Calculated properties

HSE06 on r2SCAN geometries run on low-density a-InGaZnO4 (ρ = 5.24 g/cm³), In atom (neighbours O at 2.09, 2.12, 2.12, 2.29 and 2.34 Å; nearest metal Zn at 3.10 Å; 2.35 Å from the defect) at an O vacancy (charge +1; the missing O was bonded to 2 In, 1 Ga and 1 Zn; nearest metals Ga at 1.8 Å, Zn at 2.3 Å, In at 2.4 Å, In at 3.1 Å and Ga at 3.7 Å) (remark: a learned potential made the glass; this form is never the stable one in HSE06) finished: l = 0 component of the spin population in the atom's PAW augmentation sphere = 0.007 electrons, p-orbital spin population in the atom's PAW sphere = 0.002 electrons, d spin density integrated over the atom's PAW sphere = 0.001 electrons